ScZn2Ga (P4/mmm, #123), Ge_Ga defect, 25% Ge-doped; DFT-LDA; DOS near E_F (about ±0.4 eV) 0.470 states/eV per atom
SrPt2GaGe (P4/nmm, #129), neutral V_Pt defect (4-fold site), calculated in a cell of 30 atoms; HISS; DOS near E_F (about ±0.4 eV) 0.430 states/eV per atom
Sc2Mn3Al (R-3m, #166), neutral V_Al defect, calculated in a cell of 24 atoms; r2SCAN+rVV10; DOS near E_F (about ±0.4 eV) 0.881 states/eV per atom
Hf2Cr3Si (P63/mmc, #194), Nb_Hf defect, 1 out of 12; HSE12s; DOS near E_F (about ±0.4 eV) 0.634 states/eV per atom
Ca2Rh4Sn3Sb (P-4m2, #115); rSCAN; DOS near E_F (about ±0.4 eV) 0.480 states/eV per atom
Hf2InC (R3m), Zr substituting for Hf (site 1 of 2), 1 in 14; HSE06 hybrid DFT; DOS near E_F (about ±0.4 eV) 0.222 states/eV per atom
Mg4ZrNb3N8 (R-3m, #166), neutral V_Mg defect (site 1 of 2), calculated in a cell of 32 atoms; DFT (PBEsol) (remark: doubtful: the average over energy may be far from the value at the Fermi level itself, and can even change the other way); DOS near E_F (about ±0.4 eV) 0.236 states/eV per atom
Yb5Cu2Cd (Fmmm, #69), Lu_Yb defect (3-fold site), 1 out of 20; AM05; DOS near E_F (about ±0.4 eV) 0.617 states/eV per atom
CaScGa (P4/nmm), Al substituting for Ga, 1 in 8; HSE06 hybrid DFT (remark: doubtful: the average over energy may be far from the value at the Fermi level itself, and can even change the other way); DOS near E_F (about ±0.4 eV) 0.431 states/eV per atom
B3AlSb3As (Pmm2, #25); DFT-LDA; DOS near E_F (about ±0.4 eV) 0.065 states/eV per atom
Ru2Rh (P-3m1, #164); DFT (PBEsol); DOS near E_F (about ±0.4 eV) 1.003 states/eV per atom
BaZnSn (P63/mmc, #194); HSE06 hybrid DFT; DOS near E_F (about ±0.4 eV) 0.197 states/eV per atom
Y6TaO12 (R-3); DFT-LDA; DOS near E_F (about ±0.4 eV) 0.564 states/eV per atom
FeSi-type PdAl, Ge_Al defect, 1 out of 16; DFT-LDA; DOS near E_F (about ±0.4 eV) 0.223 states/eV per atom
ordered Hf0.5Zr1.5VN3 (P-1, #2), neutral N_i defect, calculated in a cell of 24 atoms; r2SCAN meta-GGA; DOS near E_F (about ±0.4 eV) 0.325 states/eV per atom
Y3CuO (Cmcm, #63), (100) face, 3.6 Å thick; HSE06 hybrid DFT; DOS near E_F (about ±0.4 eV) 0.559 states/eV per atom
ScRhNi2B (P4/mmm, #123); r2SCAN+rVV10; DOS near E_F (about ±0.4 eV) 0.598 states/eV per atom
TiNbMoGa (P4mm, #99), neutral Nb_Ti defect, calculated in a cell of 32 atoms; r2SCAN+SOC; DOS near E_F (about ±0.4 eV) 0.482 states/eV per atom
Sc2TiZnN (P4/mmm, #123); BEEF-vdW; DOS near E_F (about ±0.4 eV) 0.633 states/eV per atom
Ti2PtSi2 (P4/mbm, #127); r2SCAN+SOC; DOS near E_F (about ±0.4 eV) 0.562 states/eV per atom
YAlSi (P31m, #157), neutral Si_Al defect, calculated in a cell of 54 atoms; DFT (PBEsol); DOS near E_F (about ±0.4 eV) 0.408 states/eV per atom
Ba2SrAu6 (P-31m, #162), neutral V_Ba defect, calculated in a cell of 27 atoms; HSE06 hybrid DFT (remark: doubtful: the average over energy may be far from the value at the Fermi level itself, and can even change the other way); DOS near E_F (about ±0.4 eV) 0.249 states/eV per atom
Sn3Ge7Si2 (P3m1, #156), Sb_Sn defect (next to 1 Ge and 3 Sn), 1 out of 9; r2SCAN+SOC; DOS near E_F (about ±0.4 eV) 0.203 states/eV per atom
anti-CdI2-type dititanium monoxide, Au_Ti defect, 25% Au-doped; DFT (PBEsol); DOS near E_F (about ±0.4 eV) 0.650 states/eV per atom
W2Cr2CN3 (P-6m2, #187), Si_C defect, 1 out of 4; DFT (PBEsol); DOS near E_F (about ±0.4 eV) 0.546 states/eV per atom
TiPtPd (Pnma, #62), Zr_Ti defect, 1 out of 8; OFR2; DOS near E_F (about ±0.4 eV) 0.604 states/eV per atom
Pd4Au3Al (Fmmm, #69); SG4 (remark: doubtful: the average over energy may be far from the value at the Fermi level itself, and can even change the other way); DOS near E_F (about ±0.4 eV) 0.335 states/eV per atom
U2AsN2 (P-3m1), neutral U vacancy, 30-atom cell; r2SCAN meta-GGA; DOS near E_F (about ±0.4 eV) 0.766 states/eV per atom; spin polarization ratio near the Fermi energy 84.58 %; net spin magnetisation per cell 12 μB; largest local magnetic moment (spin contribution) 1.297 μB
ordered YZn2Ga0.5Al1.5 (P-4m2, #115), Hg_Ga defect, 1 out of 4; DFT (PBEsol); DOS near E_F (about ±0.4 eV) 0.274 states/eV per atom
Ca3Pt2Rh2Ge4 (Immm, #71), neutral Pt_Rh defect, calculated in a cell of 33 atoms; HSE12s; DOS near E_F (about ±0.4 eV) 0.320 states/eV per atom
NbMnFeAl (F-43m), V substituting for Nb, 1 in 8; r2SCAN+rVV10 (remark: doubtful); DOS near E_F (about ±0.4 eV) 0.570 states/eV per atom; spin polarization ratio near the Fermi energy -18.17 %; net spin magnetisation per cell 39.37 μB; largest local magnetic moment (spin contribution) 3.486 μB
CaFeB (P4/nmm, #129), neutral Ca_i defect, calculated in a cell of 24 atoms; DFT (PBEsol); DOS near E_F (about ±0.4 eV) 0.751 states/eV per atom; spin polarization ratio near the Fermi energy -27.71 %; net spin magnetisation per cell 5.15 μB; largest local magnetic moment (spin contribution) 0.721 μB